First-principles data

Crystal; Symmetry; experimental value; Method; Remark; Longitudinal sound velocity v_l (polycrystalline) [km/s]; v_t (polycrystal) [km/s]; θ_D from the mean sound velocity [K]
SnSi2C3; Imm2, #44; -; PBE; -; 8.769; 5.445; 776.6
InN; F-43m, #216; InN (P63mc): Debye temperature 660 K (calorimetric, fit over narrow temperature range, heat capacity Debye fit); SevenNet-l3i5+D3(BJ) (machine-learned potential); -; 5.298; 2.599; 345.9
Pb2MoWO8; I-4, #82; -; PBEsol; -; 3.766; 1.839; 250.7
Cs2MnHgF6; Fm-3m, #225; -; PBEsol; doubtful; 2.275; 1.075; 132.1
LuN; Fm-3m, #225; -; PBE; -; 5.624; 3.513; 486.8
diamond cubic Si; Fd-3m, #227; longitudinal speed of sound 9101 m/s, or 9.101 km/s, transverse speed of sound 5.41 km/s, Debye temperature 645 K (single crystal, 280 K); LDA; -; 8.802; 5.259; 643.0
Al3As2P; Cc, #9; -; PET-OMat-S (machine-learned potential); -; 6.309; 3.611; 422.5
Cu4Br3Cl; P-43m, #215; -; PBE+SOC; -; 3.509; 1.565; 186.1
Ca4Te3Se; Pm-3m, #221; -; PBEsol; -; 4.265; 2.499; 265.8
rock-salt PbTe; Fm-3m; longitudinal speed of sound 2910 m/s, or 2.91 km/s (300 K, ultrasonic pulse-echo), transverse speed of sound 1610 m/s (rock-salt, ultrasonic), Debye temperature 136 K (from elastic constants, ultrasonic wave velocity); PET-OMat-S (machine-learned potential); -; 2.788; 1.502; 151.9
Al2InB3SbAs5; Cm; -; PET-OMat-S (machine-learned potential); -; 5.388; 3.146; 380.9
Cd6Te3SSe2; Cm, #8; -; PBE; -; 3.304; 1.613; 169.6